Compound, Case, Theory, Remark, r(I-Si) [angstrom], d(I–Si_surf) [angstrom], Height relative to the topmost heavy atom of the surface before adsorption [angstrom]
"Si(100)-p(2×2) (clean, buckled dimers)", "I atom (in I2Si; bonded to Si, and to Si of the surface; one of 2 alike) of reacted SiI4 (split into I2Si (on Si) and 2 × I (on Si)), adsorption density 0.85 nm⁻²", r²SCAN+rVV10, other products may be lower, 2.78, 2.64, 2.2